1. La4Se3SCl4 (Pm): HISS+SOC electron effective mass 0.54 m_e
2. CdZn4S2Te3 (R3m): PBEsol electron effective mass 0.10 m_e
3. orthorhombic GaSBr (Pmn2₁): rVV10 electron effective mass 0.28 m_e
4. rhombohedral Sr₂AuN (strontium gold nitride) (R3̄m): r2SCAN (remark: doubtful) electron effective mass 0.24 m_e
5. monoclinic Cu₂CoCrO₄ (copper cobalt chromium oxide) (C2/m): HISS (remark: doubtful) electron effective mass 1.08 m_e
6. cubic Ti-Au-Ga compound TiAuGa (F4̄3m): r2SCAN electron effective mass 0.81 m_e
7. rhombohedral Al₇As₄Sb₃ (R3m): r2SCAN (remark: doubtful) electron effective mass 0.15 m_e
8. orthorhombic SrCaSn₂O₆ (strontium calcium tin oxide) (Imm2): r2SCAN electron effective mass 0.36 m_e
9. monoclinic MgCdCuInSe₄ (Cm): HSE12s electron effective mass 0.14 m_e
10. tetragonal In₅P₃Sb₂ (I4̄m2): mTASK electron effective mass 0.06 m_e
11. trigonal Co₄S₃OCl₄ (P3m1): rVV10 (remark: doubtful) electron effective mass 1.80 m_e
12. BaCa2Ta2O8 (R3m): WC electron effective mass 0.45 m_e
13. tetragonal KCd₂AlS₄ (potassium cadmium aluminum sulfide) (I4̄2m): AK13 electron effective mass 0.31 m_e
14. monoclinic Cu₂Al₂S₃Te (C2): MVS electron effective mass 0.32 m_e
15. monoclinic SrCaPb₂TeSeS₂ (Pm): r²SCAN-L electron effective mass 0.28 m_e
16. rhombohedral MgHfO₃ (magnesium hafnium oxide) (R3̄): r²SCAN+D3(BJ) electron effective mass 2.14 m_e
17. hexagonal RbAgSe (rubidium silver selenide) (P6₃/mmc): r2SCAN electron effective mass 0.09 m_e
18. orthorhombic KZnAuSe₂ (potassium zinc gold selenide) (Cmme): MS1 electron effective mass 0.35 m_e
19. orthorhombic MgHg₃Se₂Te₂ (Cmm2): HSE06 electron effective mass 0.06 m_e
20. tetragonal NaBTiO₄ (I4̄): SCAN electron effective mass 4.41 m_e
21. tetragonal Ga₂Al₄P₃As₃ (P4̄m2): LDA electron effective mass 0.33 m_e
22. rhombohedral BePb₃S₂Te₂ (R3m): optB86b-vdW electron effective mass 0.62 m_e
23. tetragonal Cd₄BeSeTe₄ (I4̄m2): LDA electron effective mass 0.09 m_e
24. rhombohedral Sr₂AuP (strontium gold phosphide) (R3̄m): rMS-RPBEl electron effective mass 0.29 m_e
25. tetragonal SrAg₂Se₂ (strontium silver selenide) (I4/mmm): r2SCAN electron effective mass 0.13 m_e
26. orthorhombic CaMg₂SeS₂ (Immm): r2SCAN (remark: doubtful) electron effective mass 0.46 m_e
27. trigonal In₂ZrCl₆ (indium zirconium chloride) (P3̄m1): r²SCAN+rVV10 electron effective mass 0.91 m_e
28. monoclinic Cs₂SrSn₂Se₃S (Cm): r2SCAN electron effective mass 0.40 m_e
29. rhombohedral InGa₅B₂P₈ (R3m): HSE06 electron effective mass 0.26 m_e
30. cubic MgZnTl₂F₆ (magnesium zinc thallium fluoride) (Fm3̄m): N12 electron effective mass 0.50 m_e
31. orthorhombic CaB₂O₄ (Cccm): HISS+SOC electron effective mass 1.13 m_e
32. monoclinic SrKTlO₂ (strontium potassium thallium oxide) (C2/m): r²SCAN+D3(BJ) electron effective mass 0.64 m_e